Simulation summary

C11H9F2NO2 in P-1 was studied in r²SCAN+rVV10, where its average electron effective mass equals 14.00 m0.
C$_{26}$H$_{20}$FeN$_{10}$O$_{4}$S$_{2}$ in P-1, triclinic was studied in r²SCAN+rVV10, where its magnetization M equals 0.06 Bohr magnetons per atom.
Within r²SCAN+rVV10, Tl$_{3}$Y$_{3}$HfS$_{8}$ in R-3m, rhombohedral is found to have an in-plane (ab) hole effective mass of 0.82 m0 and a m$_{h}$* (∥ c) of 0.21 m0.
ErSm2K3O6 in C2/m was studied in r²SCAN shifted to the HSE06 gap, where its refractive index at 589 nm normal to the ab plane equals 1.79, its refractive index for 589 nm light polarised parallel to the a-axis equals 1.88 and its refractive index for 589 nm light polarised parallel to the b-axis equals 1.88.
SrVO$_{2}$(PO$_{4}$) in P2$_{1}$/c, monoclinic was studied in r2SCAN, where its V$_{zz}$(Sr) equals -4.75 ×10²¹ V/m², its Sr quadrupolar asymmetry parameter η$_{Q}$ equals 0.19, its Sr quadrupolar coupling constant C$_{Q}$ (absolute value) equals 35.0 MHz, its highest Sr NQR frequency equals 5.81 MHz, its V$_{zz}$(V) equals -7.11 ×10²¹ V/m² and its V quadrupolar asymmetry parameter η$_{Q}$ equals 0.50.
La$_{3}$Y$_{2}$Rh$_{2}$ in C2/m, monoclinic was studied in r2SCAN, where its interband ε$_{2}$ at 0.5 eV equals 60, its interband ε$_{2}$ at 0.75 eV equals 53, its interband ε$_{2}$ at 1 eV equals 42, its interband ε$_{2}$ at 1.25 eV equals 32, its interband ε$_{2}$ at 1.5 eV equals 25 and its interband ε$_{2}$ at 2 eV equals 16.
Within r2SCAN, Pd8SiSb2 in C2/m is found to have a calculated E$_{g}$ of 0.00 eV.
Within r2SCAN, MgHfCoNi in F-43m, cubic is found to have a N(E$_{F}$) including spin-orbit coupling of 0.40 per eV per atom and a spin-orbit-corrected cohesive energy E$_{coh}$ of 4.49 eV atom⁻¹.
delafossite AgRhO$_{2}$ in R-3m, rhombohedral was studied in r2SCAN, where its G equals 39.2 GPa, its Young modulus equals 109 GPa, its Poisson's ratio equals 0.39, its theoretical density equals 7.91 g/cc, its modulus of hydrostatic compression equals 160 GPa and its universal anisotropy factor A$_{U}$ equals 3.9.
Cs$_{2}$KVOF$_{5}$ in I4mm, tetragonal was studied in r²SCAN+U, where its formation energy per atom equals -3.06 eV atom⁻¹.
Within r²SCAN+U, Tl$_{2}$CeInCl$_{6}$ in P2$_{1}$/c, monoclinic is found to have a nearest-neighbour Ce–Cl distance of 2.77 Å, a nearest-neighbour Tl–Cl distance of 3.13 Å and a nearest-neighbour In–Cl distance of 3.14 Å.
Within r²SCAN+rVV10, ordered GaTeBr$_{0.5}$Cl$_{0.5}$ in Cm, monoclinic is found to have a volume per atom of 31.6 Å3/atom.
Within r²SCAN+U shifted to the HSE06 gap, ScSnMoO$_{6}$ in P4$_{2}$nm, tetragonal is found to have an ordinary index n$_{o}$ at 589 nm (E ⊥ c) of 2.42 and a real part of the refractive index for E ∥ c at 589 nm of 2.49.
Within r2SCAN, ScMg$_{3}$Pd$_{3}$ in R3m, rhombohedral is found to have a volume per atom of 18.1 Å3/atom.
Within r2SCAN, La$_{2}$Rh$_{2}$Sb in Immm, orthorhombic is found to have a number of electrons in occupied 5d states per La atom of 2.1, a lanthanum 5d band centre (filled states only, Fermi level at zero) of -2.41 eV, a number of electrons in occupied 4f states per La atom of 0.2, a lanthanum 4f band centre (filled states only, Fermi level at zero) of -1.64 eV, a number of electrons in occupied 4d states per Rh atom of 8.4 and a rhodium 4d band centre (filled states only, Fermi level at zero) of -2.12 eV.
Within r2SCAN, Ti3IrN in Cmcm (remark: metallic, and in good metals electrons carry most of the heat) is found to have a B/G ratio of 1.92, a v$_{l}$ of 6.53 km s⁻¹, a shear wave velocity of 3.62 km s⁻¹, an average acoustic velocity of 4.03 km s⁻¹, a characteristic Debye temperature Θ of 505 K and a minimum lattice thermal conductivity κ$_{min}$ of 1.4 W m⁻¹ K⁻¹.